Simulation summary

chalcopyrite MgSnAs2
functional: r²SCAN+rVV10
theoretical band gap Eg: 1.01 eV

Sb1.75Cr0.25S3 in P1, random alloy
functional: HSE06 hybrid DFT
remark: The cell didn't keep the structure that is given, since its atoms moved up to 1.2 Å from their sites, so its values are those of a distorted form
theoretical band gap Eg: 1.21 eV

In0.489Ga0.511As in F-43m, random alloy
functional: HSE06 hybrid DFT
theoretical band gap Eg: 0.81 eV

Cu0.125Ag0.875AlSe2 in I-42d, chemically disordered alloy
functional: HSE06 hybrid DFT
theoretical band gap Eg: 2.24 eV

CuIn0.233Sc0.767O2 in R-3m, chemically disordered alloy
functional: HSE06 hybrid DFT
theoretical band gap Eg: 3.23 eV

MnInO3 in P63/mmc
functional: r²SCAN+U
theoretical band gap Eg: 0.75 eV

(Ga0.625As0.375)2O3 in C2/m, chemically disordered alloy
functional: HSE06 hybrid DFT
remark: The cell didn't keep the structure that is given, since its atoms moved up to 1.5 Å from their sites, so its values are those of a distorted form
theoretical band gap Eg: 3.90 eV

Mg0.125Cu0.875WO4 in P2/c, chemically disordered alloy
functional: HSE06 hybrid DFT
remark: The cell didn't keep the structure that is given, since it was strained by 7%, so its values are those of a distorted form
theoretical band gap Eg: 3.30 eV

ZrSe1.875S1.125 in P2_1/m, chemically disordered alloy
functional: HSE06 hybrid DFT
theoretical band gap Eg: 1.45 eV

Ti0.5Sn0.5S2 in Fd-3m, chemically disordered alloy
functional: HSE06 hybrid DFT
theoretical band gap Eg: 1.27 eV

GaSbP (P content 62.2%) in F-43m, chemically disordered alloy
functional: HSE06 hybrid DFT
theoretical band gap Eg: 1.54 eV

ZnGe0.375Si0.625P2 in I-42d, random alloy
functional: HSE06 hybrid DFT
theoretical band gap Eg: 1.98 eV

Ca2Ga0.5Al1.5O5 in Ima2, random alloy
functional: HSE06 hybrid DFT
theoretical band gap Eg: 4.97 eV

olivine Mn2GeS4
functional: r2SCAN meta-GGA
theoretical band gap Eg: 1.12 eV

RuSi0.75Ge0.25 in P213, random alloy
functional: HSE06 hybrid DFT
theoretical band gap Eg: 0.68 eV

CdSeTe (Te content 37.5%) in P6_3mc, chemically disordered alloy
functional: HSE06 hybrid DFT
theoretical band gap Eg: 1.45 eV

Cd0.639Pb0.361Se in P6_3mc, chemically disordered alloy
functional: HSE06 hybrid DFT
remark: The cell didn't keep the structure that is given, since its atoms moved up to 1.8 Å from their sites, so its values are those of a distorted form
theoretical band gap Eg: 1.87 eV

(Si0.75Ge0.25)2ON2 in Cmc2_1, chemically disordered alloy
functional: HSE06 hybrid DFT
theoretical band gap Eg: 5.90 eV

Mo0.641W0.359S2 in R3m, chemically disordered alloy
functional: HSE06 hybrid DFT
theoretical band gap Eg: 1.48 eV

InP0.756Sb0.244 in F-43m, random alloy
functional: HSE06 hybrid DFT
theoretical band gap Eg: 0.92 eV

rhombohedral BaSnF6 (barium hexafluorostannate) in R-3
functional: r2SCAN meta-GGA
theoretical band gap Eg: 6.38 eV

AgIn(Te0.625S0.375)2 in I-42d, chemically disordered alloy
functional: HSE06 hybrid DFT
theoretical band gap Eg: 0.97 eV

C8H6Br2Cu2N4 in P21/c
functional: r²SCAN+rVV10
theoretical band gap Eg: 0.82 eV

Zr0.625Hf0.375O2 in P2_1/c, chemically disordered alloy
functional: HSE06 hybrid DFT
theoretical band gap Eg: 5.31 eV

monoclinic Mg2V4O9 in C2/c
functional: r²SCAN+U
theoretical band gap Eg: 0.00 eV

Ge0.75V0.25S in Pnma, chemically disordered alloy
functional: HSE06 hybrid DFT
remark: The cell didn't keep the structure that is given, since its atoms moved up to 1.7 Å from their sites and it was strained by 5%, so its values are those of a distorted form
theoretical band gap Eg: 0.52 eV

Y0.5La0.5OF in P4/nmm, chemically disordered alloy
functional: HSE06 hybrid DFT
theoretical band gap Eg: 6.27 eV

La0.25Sc0.75VO4 in I41/amd, random alloy
functional: HSE06 hybrid DFT
theoretical band gap Eg: 4.17 eV

PrSbTe in P4/nmm
functional: r²SCAN+rVV10
remark: 4f levels left out
theoretical band gap Eg: 0.00 eV

AgAl0.5Sc0.5O2 in R-3m, random alloy
functional: HSE06 hybrid DFT
theoretical band gap Eg: 3.09 eV

(Bi0.8665Ga0.1335)2Te3 in R-3m, chemically disordered alloy
functional: HSE06 hybrid DFT
theoretical band gap Eg: 1.12 eV

YTi0.375V0.625O3 in Pnma, random alloy
functional: HSE06 hybrid DFT
theoretical band gap Eg: 1.01 eV